Calculated properties

- BiSb<sub>3</sub>P<sub>4</sub>Se<sub>4</sub> in P1: r2SCAN+D3(BJ) (remark: without LO-TO splitting) highest zone-center phonon 412 cm⁻¹
- Zr<sub>3</sub>AlN in Cmcm: HSEsol density of states within about 0.2 eV of the Fermi level 0.398 states/eV per atom
- ZnHg<sub>2</sub>S<sub>2</sub>Se in Cmc2<sub>1</sub>: SOGGA11 formation energy -0.32 eV per atom
- Al<sub>3</sub>B<sub>4</sub>N<sub>4</sub>P<sub>3</sub> in Imm2: HSE06 hybrid DFT calculated band gap 0.00 eV